Computed values

Compound  Case  Method  Remark  Reaction Gibbs energy Δ<sub>r</sub>G at 25 °C [kJ mol⁻¹]
the aqueous reaction H3PO4 + Si(OH)3(NHSi(OH)3) → Si(OH)3(NH2) + Si(OH)3(OP(O)(OH)2)  undissociated molecules at 1 mol/L in pure water, no explicit solvent  DLPNO-CCSD(T)/CBS//B3LYP-D4 plus ωB97M-V/SMD solvation  checked against only a few measurements  -34.5